{"formula": "O3-LiMoO2", "xc": "LDA (VWN)", "N(E) within ~0.2 eV of E_F [states/eV per atom]": 0.241, "⟨v_F⟩ [10⁵ m/s]": 6.640}